r²SCAN gives La$_{3}$SrZn$_{4}$ [P4/mmm, tetragonal] a field gradient Vzz (Sr) of 0.31 ×10²¹ V/m², a field gradient's asymmetry (Sr) of 0.00, a quadrupole coupling size (Sr) of 2.27 MHz, a highest NQR line (Sr) of 0.379 MHz, a field gradient Vzz (Zn) of -0.45 ×10²¹ V/m² and a field gradient's asymmetry (Zn) of 0.36.
r²SCAN gives AcMg2TaN4 [Pmn21] a field gradient Vzz (Mg) of 0.91 ×10²¹ V/m², a field gradient's asymmetry (Mg) of 0.61, a quadrupole coupling size (Mg) of 4.36 MHz, a highest NQR line (Mg) of 1.23 MHz, a field gradient Vzz (Ac) of 23.9 ×10²¹ V/m² and a field gradient's asymmetry (Ac) of 0.30.
r2SCAN+U+rVV10 predicts that CrMn$_{3}$O$_{8}$ [R$\bar{3}$m, rhombohedral] has a field gradient Vzz (Mn) of 1.95 ×10²¹ V/m², a field gradient's asymmetry (Mn) of 0.34, a quadrupole coupling size (Mn) of 15.6 MHz, a highest NQR line (Mn) of 4.58 MHz, a field gradient Vzz (Cr) of 11.4 ×10²¹ V/m² and a field gradient's asymmetry (Cr) of 0.00.
r²SCAN predicts that VMoPd4 [Pmmm] has a field gradient Vzz (V) of 2.87 ×10²¹ V/m², a field gradient's asymmetry (V) of 0.27, a quadrupole coupling size (V) of 3.61 MHz, a highest NQR line (V) of 0.768 MHz, a field gradient Vzz (Mo) of -2.23 ×10²¹ V/m² and a field gradient's asymmetry (Mo) of 0.34.